Calculated properties

At the ωB97M-V//ωB97X-D3(BJ) level, gaseous VO(NH2)2 (name: diamidooxovanadium) shows a V 3d character of the orbital vacated on vertical ionization of 78 %, a V 4s character of the orbital vacated on vertical ionization of 12 %, a N 2p character of the orbital vacated on vertical ionization of 4 % and a r.m.s. radius of the orbital that loses an electron on vertical ionisation of 1.1 Å.

At the PBEsol level, interstitial He at the dislocation whose line lies at 60° to its 1/2⟨110⟩ Burgers vector in cubic aluminum [Fm-3m] (b = 1/2⟨110⟩, line direction ⟨110⟩, slip plane (111), defect spacing of 8.5 Å along the line) (remark: the same calculation in r2SCAN missed its lab check) shows a defect–dislocation binding energy, positive for attraction of 1.09 eV.

According to r2SCAN, wurtzite-type AlN with zinc substituted on 8.33% and zirconium on 8.33% of the cation sites ((0001) thin film under -2% biaxial strain, one quasirandom Al₄₀Zn₄Zr₄N₄₈ supercell) (remark: the same calculation in r2SCAN+rVV10 missed its lab check) has an electromechanical coupling factor kt² of 4.6 %.

At the r2SCAN level, a Ga atom (bonded to 4 O and 1 H; to 5 O without the defect; 1.94 Å from the defect) at an O vacancy holding one H (charge +1; as H on metal; the missing O was bonded to 2 Ga and 1 Zn; nearest metals Ga at 1.9 Å, Ga at 2.0 Å, Ga at 3.2 Å, Ga at 3.3 Å and Zn at 3.5 Å) in Ga-Zn-O in the amorphous phase (Ga:Zn at. ratio 5:1) (remark: such values missed their lab check; a learned potential made the glass) shows a ⁷¹Ga C_Q of -22.4 MHz and a quadrupole asymmetry parameter η of 0.70.